mottramite (CuHO5PbV)
functional: r²SCAN
formation energy per atom: -1.71 eV per atom

hexagonal Ni3Zr7 (space group P63mc, No. 186)
functional: r²SCAN
formation energy per atom: -0.26 eV per atom

orthorhombic Ag2Ge4La3Rh2 (space group Immm, No. 71)
functional: r²SCAN
formation energy per atom: -0.80 eV per atom

hexagonal AuCa6Sb2 (space group P-62m, No. 189)
functional: r2SCAN+rVV10
formation energy per atom: -0.90 eV per atom

cubic Cs4NpS12U3 (space group Im-3m, No. 229)
functional: r2SCAN+rVV10
formation energy per atom: -1.64 eV per atom

hexagonal FeP2Ti6 (space group P-62m, No. 189)
functional: r²SCAN
formation energy per atom: -0.77 eV per atom

rhombohedral Cu8Mg3Sr (space group R3m, No. 160)
functional: r²SCAN
formation energy per atom: -0.06 eV per atom

orthorhombic Ba3In8Sn3 (space group Immm, No. 71)
functional: r²SCAN
formation energy per atom: -0.46 eV per atom

orthorhombic C12H16N6Zn (space group Fddd, No. 70)
functional: r2SCAN+rVV10
formation energy per atom: -0.09 eV per atom

monoclinic B4Ir3Rh3Y2 (space group P2/m, No. 10)
functional: r²SCAN
formation energy per atom: -0.77 eV per atom

orthorhombic Au2BaS4Sn (space group I222, No. 23)
functional: r2SCAN+rVV10
formation energy per atom: -0.87 eV per atom

cubic F7GaLi4 (space group F-43m, No. 216)
functional: r²SCAN
formation energy per atom: -3.07 eV per atom